Simulation summary

crystal & space group & system & functional & remark & electron work function [eV] & experiment \\
\hline
Ti$_2$SiGe (010) & P$\bar{6}$m2, #187 & 5.2 Å thick film & DFT-r2SCAN & - & 3.90 & - \\
AuCd & - & (11-20) film, about 8 Å thick, with Li for the outermost Cd & DFT-PBE & - & 3.73 & - \\
CeAgSb$_2$ (100) & P4/nmm, #129 & 8.7 Å thick film & DFT-PBEsol & - & 4.02 & - \\
B1 HfN (001) & - & 9.0 Å thick film & PW91 & - & 2.26 & HfN (Fm-3m): work function = 3.7 eV \\
TiW$_2$ (11$\bar{2}$0) & P$\bar{3}$m1, #164 & 11.1 Å thick film & DFT-PBEsol & - & 4.71 & - \\
Ta2Mo2CN & I-4m2 & (100) surface, 6.5 Å film & DFT-PBE & - & 3.70 & - \\
trigonal Te & P3221 & (10-11) surface, 8.5 Å film & DFT (LDA) & - & 4.85 & Te (P3121): work function = 4.7 eV (contact potential) \\
MgZn$_3$O$_4$ (010) & Amm2, #38 & 4.0 Å thick film & DFT (LDA) & - & 5.83 & - \\
Al2Cu & - & (101) film, about 10 Å thick, with Ir for the outermost Cu & DFT-PBE & - & 4.53 & - \\
W$_2$Mo$_5$ (001) & C2/m, #12 & 5.2 Å thick film & DFT-r2SCAN & - & 3.85 & - \\
CMoNTi3 (010) surface & No. 44 & thickness t = 4.2 Å & PBE+rVV10L & - & 3.52 & - \\
C49 TiSi$_2$ (001) & - & 12.5 Å thick film & DFT-PBE & - & 4.41 & TiSi2 (Fddd): work function = 3.95 eV \\
MoNbAs$_2$ (10$\bar{1}$0) & P$\bar{3}$m1, #164 & 5.8 Å thick film & r2SCAN+SOC & - & 4.64 & - \\
Mo$_2$CoS$_4$ (001) & C2/m, #12 & 16.1 Å thick film & DFT-r2SCAN & - & 5.10 & - \\
SrSnP (100) & P4/nmm, #129 & 4.3 Å thick film & DFT-r2SCAN & - & 3.35 & - \\
SnCuO$_2$ & P4mm, #99 & two-dimensional crystal, 3L & r2SCAN+D3(BJ) & doubtful & 5.41 & - \\